Simulation summary

CaPb in P4/mmm, (110) surface, 15.1 Å film by PET-OMAD-S (machine-learned potential) → surface energy per unit area 0.4 J m⁻²
(100)-oriented Y$_4$SiGeS$_2$ surface in #119, 8.5 Å thick layer by r²SCAN → N(E) within ~0.2 eV of E$_F$ 0.170 states/eV per atom